Task: estimate the scalar-relativistic CCSD(T) result for an isolated pair of neutral Rh and Pd atoms (lowest electronic state found, classical scattering by the repulsive part of the potential, by centre-of-mass energy) (remark: not checked against measurements; less sure, as one determinant describes the pair poorly).
Answer: elastic momentum-transfer cross section Q<sub>m</sub> at 100 eV 4.75 Å², elastic momentum-transfer cross section Q<sub>m</sub> at 300 eV 3.10 Å², elastic momentum-transfer cross section Q<sub>m</sub> at 1000 eV 1.82 Å² and elastic momentum-transfer cross section Q<sub>m</sub> at 3000 eV 1.01 Å²

Q: What does scalar-relativistic LDA give for an isolated pair of neutral S and Nb atoms (lowest electronic state found, classical scattering by the repulsive part of the potential, by centre-of-mass energy) (remark: not checked against measurements)?
A: The elastic momentum-transfer cross section Q<sub>m</sub> at 100 eV is 3.81 Å², the elastic momentum-transfer cross section Q<sub>m</sub> at 300 eV is 2.35 Å², the elastic momentum-transfer cross section Q<sub>m</sub> at 1000 eV is 1.16 Å² and the elastic momentum-transfer cross section Q<sub>m</sub> at 3000 eV is 0.560 Å².

Q: What does scalar-relativistic Hartree-Fock give for an isolated pair of neutral Ga and Mo atoms (lowest electronic state found, classical scattering by the repulsive part of the potential, by centre-of-mass energy) (remark: not checked against measurements)?
A: The elastic momentum-transfer cross section Q<sub>m</sub> at 100 eV is 4.39 Å², the elastic momentum-transfer cross section Q<sub>m</sub> at 300 eV is 2.66 Å², the elastic momentum-transfer cross section Q<sub>m</sub> at 1000 eV is 1.44 Å² and the elastic momentum-transfer cross section Q<sub>m</sub> at 3000 eV is 0.778 Å².

Q: What does scalar-relativistic PBE0 give for a free pair of neutral hydrogen and cesium atoms (energies in the center-of-mass system, classical scattering by the repulsive branch of the lowest state identified) (remark: not checked against measurements)?
A: The elastic momentum-transfer cross section Q<sub>m</sub> at 100 eV is 1.40 Å², the elastic momentum-transfer cross section Q<sub>m</sub> at 300 eV is 0.620 Å², the elastic momentum-transfer cross section Q<sub>m</sub> at 1000 eV is 0.221 Å² and the elastic momentum-transfer cross section Q<sub>m</sub> at 3000 eV is 0.0715 Å².

Q: What does scalar-relativistic LDA give for a free pair of neutral rhodium and mercury atoms (energies in the center-of-mass system, classical scattering by the repulsive branch of the lowest state identified) (remark: not checked against measurements)?
A: The elastic momentum-transfer cross section Q<sub>m</sub> at 100 eV is 5.46 Å², the elastic momentum-transfer cross section Q<sub>m</sub> at 300 eV is 3.58 Å², the elastic momentum-transfer cross section Q<sub>m</sub> at 1000 eV is 2.08 Å² and the elastic momentum-transfer cross section Q<sub>m</sub> at 3000 eV is 1.18 Å².

Q: What does scalar-relativistic LDA give for a free pair of neutral xenon and lanthanum atoms (energies in the center-of-mass system, classical scattering by the repulsive branch of the lowest state identified) (remark: not checked against measurements)?
A: The elastic momentum-transfer cross section Q<sub>m</sub> at 100 eV is 6.75 Å², the elastic momentum-transfer cross section Q<sub>m</sub> at 300 eV is 4.06 Å², the elastic momentum-transfer cross section Q<sub>m</sub> at 1000 eV is 2.17 Å² and the elastic momentum-transfer cross section Q<sub>m</sub> at 3000 eV is 1.14 Å².

Task: estimate the scalar-relativistic LDA result for an isolated pair of neutral Si and Ti atoms (lowest electronic state found, classical scattering by the repulsive part of the potential, by centre-of-mass energy) (remark: not checked against measurements).
Answer: elastic momentum-transfer cross section Q<sub>m</sub> at 100 eV 3.10 Å², elastic momentum-transfer cross section Q<sub>m</sub> at 300 eV 1.81 Å², elastic momentum-transfer cross section Q<sub>m</sub> at 1000 eV 0.802 Å² and elastic momentum-transfer cross section Q<sub>m</sub> at 3000 eV 0.357 Å²

Task: estimate the scalar-relativistic PBE0 result for a free pair of neutral beryllium and xenon atoms (energies in the center-of-mass system, classical scattering by the repulsive branch of the lowest state identified) (remark: not checked against measurements).
Answer: elastic momentum-transfer cross section Q<sub>m</sub> at 100 eV 2.91 Å², elastic momentum-transfer cross section Q<sub>m</sub> at 300 eV 1.48 Å², elastic momentum-transfer cross section Q<sub>m</sub> at 1000 eV 0.639 Å² and elastic momentum-transfer cross section Q<sub>m</sub> at 3000 eV 0.259 Å²

Task: estimate the scalar-relativistic LDA result for a free pair of neutral niobium and thallium atoms (energies in the center-of-mass system, classical scattering by the repulsive branch of the lowest state identified) (remark: not checked against measurements).
Answer: elastic momentum-transfer cross section Q<sub>m</sub> at 100 eV 5.55 Å², elastic momentum-transfer cross section Q<sub>m</sub> at 300 eV 3.56 Å², elastic momentum-transfer cross section Q<sub>m</sub> at 1000 eV 2.05 Å² and elastic momentum-transfer cross section Q<sub>m</sub> at 3000 eV 1.14 Å²

Task: estimate the scalar-relativistic r²SCAN result for a free pair of neutral lithium and magnesium atoms (energies in the center-of-mass system, classical scattering by the repulsive branch of the lowest state identified) (remark: not checked against measurements).
Answer: elastic momentum-transfer cross section Q<sub>m</sub> at 100 eV 1.31 Å², elastic momentum-transfer cross section Q<sub>m</sub> at 300 eV 0.592 Å², elastic momentum-transfer cross section Q<sub>m</sub> at 1000 eV 0.184 Å² and elastic momentum-transfer cross section Q<sub>m</sub> at 3000 eV 0.0557 Å²

Task: estimate the scalar-relativistic MP2 result for a free pair of neutral strontium and ruthenium atoms (energies in the center-of-mass system, classical scattering by the repulsive branch of the lowest state identified) (remark: not checked against measurements; far from CCSD(T), as second order isn't enough).
Answer: elastic momentum-transfer cross section Q<sub>m</sub> at 100 eV 4.53 Å², elastic momentum-transfer cross section Q<sub>m</sub> at 300 eV 3.00 Å², elastic momentum-transfer cross section Q<sub>m</sub> at 1000 eV 1.70 Å² and elastic momentum-transfer cross section Q<sub>m</sub> at 3000 eV 0.888 Å²

Task: estimate the scalar-relativistic MP2 result for an isolated pair of neutral Mg and Hf atoms (lowest electronic state found, classical scattering by the repulsive part of the potential, by centre-of-mass energy) (remark: not checked against measurements; less sure, as one determinant describes the pair poorly).
Answer: elastic momentum-transfer cross section Q<sub>m</sub> at 100 eV 3.81 Å², elastic momentum-transfer cross section Q<sub>m</sub> at 300 eV 2.20 Å², elastic momentum-transfer cross section Q<sub>m</sub> at 1000 eV 1.12 Å² and elastic momentum-transfer cross section Q<sub>m</sub> at 3000 eV 0.565 Å²

Q: What does scalar-relativistic r²SCAN give for a free pair of neutral iodine and mercury atoms (energies in the center-of-mass system, classical scattering by the repulsive branch of the lowest state identified) (remark: not checked against measurements)?
A: The elastic momentum-transfer cross section Q<sub>m</sub> at 100 eV is 5.97 Å², the elastic momentum-transfer cross section Q<sub>m</sub> at 300 eV is 3.95 Å², the elastic momentum-transfer cross section Q<sub>m</sub> at 1000 eV is 2.31 Å² and the elastic momentum-transfer cross section Q<sub>m</sub> at 3000 eV is 1.29 Å².

Q: What does scalar-relativistic LDA give for a free pair of neutral ruthenium and rhodium atoms (energies in the center-of-mass system, classical scattering by the repulsive branch of the lowest state identified) (remark: not checked against measurements)?
A: The elastic momentum-transfer cross section Q<sub>m</sub> at 100 eV is 4.41 Å², the elastic momentum-transfer cross section Q<sub>m</sub> at 300 eV is 3.00 Å², the elastic momentum-transfer cross section Q<sub>m</sub> at 1000 eV is 1.79 Å² and the elastic momentum-transfer cross section Q<sub>m</sub> at 3000 eV is 0.978 Å².

Task: estimate the scalar-relativistic PBE0 result for a free pair of neutral carbon and silver atoms (energies in the center-of-mass system, classical scattering by the repulsive branch of the lowest state identified) (remark: not checked against measurements).
Answer: elastic momentum-transfer cross section Q<sub>m</sub> at 100 eV 2.45 Å², elastic momentum-transfer cross section Q<sub>m</sub> at 300 eV 1.47 Å², elastic momentum-transfer cross section Q<sub>m</sub> at 1000 eV 0.720 Å² and elastic momentum-transfer cross section Q<sub>m</sub> at 3000 eV 0.315 Å²

Q: What does scalar-relativistic Hartree-Fock give for a free pair of neutral lead and bismuth atoms (energies in the center-of-mass system, classical scattering by the repulsive branch of the lowest state identified) (remark: not checked against measurements)?
A: The elastic momentum-transfer cross section Q<sub>m</sub> at 100 eV is 6.52 Å², the elastic momentum-transfer cross section Q<sub>m</sub> at 300 eV is 4.37 Å², the elastic momentum-transfer cross section Q<sub>m</sub> at 1000 eV is 2.60 Å² and the elastic momentum-transfer cross section Q<sub>m</sub> at 3000 eV is 1.48 Å².